First-principles data

## Ru(acac)3* + H* → Ru(acac)2* + Hacac* on Ru(10-11), Hacac: acetylacetone (enol), acac: acetylacetonate
harmonic transition-state theory on optB88-vdW//rev-vdW-DF2 results
remark: the same calculation in rev-vdW-DF2 missed its lab check on barriers; close to its periodic image, so may depend on the cell's size; the saddle is only one stage's, and another may be higher; the barrier may be far too high, as the path may not begin at the reactant's lowest pose; DFT didn't follow the whole path
log10 of the forward reaction rate per site in s⁻¹ at unit coverages and 200 °C: -2.3
log10 of the forward reaction rate per site in s⁻¹ at unit coverages and 300 °C: 0.4
log10 of the forward reaction rate per site in s⁻¹ at unit coverages and 400 °C: 2.4
log10(k_rev/s⁻¹) at 300 °C, per site at unit coverages: 2.6

## conversion of adsorbed CHC(O)CHCO and adsorbed oxygen into adsorbed CC(O)CHCO and adsorbed OH on Rh(100)
harmonic transition-state theory on r²SCAN+rVV10//rev-vdW-DF2 results
remark: the same calculation in rev-vdW-DF2 missed its lab check on barriers
log10 of the forward reaction rate per site in s⁻¹ at unit coverages and 200 °C: 2.4
log10 of the forward reaction rate per site in s⁻¹ at unit coverages and 300 °C: 4.2
log10 of the forward reaction rate per site in s⁻¹ at unit coverages and 400 °C: 5.4
log10(k_rev/s⁻¹) at 300 °C, per site at unit coverages: 4.1